{"compound": "PtSe2-supported SnSSe layer (S-Sn-Se upward) in AbC CaB registry", "system": "sites lettered from the bottom, anions in capitals, strained to a common lattice", "method": "rev-vdW-DF2", "remark": "not checked against measurements; sensitive to the choice of valence shells", "ΔE relative to AbC AbC stacking [meV per unit cell]": 117.17, "interlayer distance between facing atomic planes [angstrom]": 3.688}